Simulation summary

Task: estimate the optB88-vdW//rev-vdW-DF2 result for Hf(HF)(NH)F₃(ads) → Hf(NH)F₃(ads) + HF(ads) on mixed-terminated (Hf/N) HfN(100) (remark: the same calculation in rev-vdW-DF2 missed its lab check; freeing the products takes more than this barrier; a reactant or product has no intact minimum).
Answer: activation barrier relative to the adsorbed reactant 0.37 eV

Q: What does r2SCAN+rVV10 give for the etch step Cl2(g) → Cl (on 1 Al) + Cl (on 1 O) (Cl2 breaking its Cl-Cl bond) on clean (11̄02) face of α-phase Al₂O₃ (1.22 nm² supercell) (remark: not checked against measurements)?
A: The adsorption energy ΔE_ads of the unreacted species (more negative = more strongly bound) is -0.79 eV and the E(product) − E(separated reactants) is -0.58 eV.